Computed values

Task: estimate the r²SCAN result for CrNi₂Si₃ (Pmc2₁).
Answer: net magnetic moment μ 0.0 μB per atom

Task: estimate the r²SCAN result for CePtSbH (P3m1).
Answer: net magnetic moment μ 0.0 μB per atom